Computed values

Compound & System & Functional & Remark & Fermi-referenced Ru 3d5/2 XPS binding energy calibrated to a single measured peak [eV] & Ru 3d5/2 BE shift from the substrate signal [eV] & Ru 3d5/2 XPS shift due to initial-state effects, measured from the substrate's own peak [eV] & Final-state component of the Ru 3d5/2 CLS (referenced to the substrate line) [eV] \\
\hline
bare Ru(0001) slab & surface Ru atom (bonded to H and 9 Ru; level with the adsorbate-free surface's top heavy atom; one of 3 alike) beside reacted HI (split into I (on Ru) and H (on Ru)), coverage 0.99 per nm² & r2SCAN ΔSCF on r2SCAN+rVV10 geometries & its lab check passed, but had no case like this; other products may be lower & 279.70 & -0.29 & -0.23 & -0.06 \\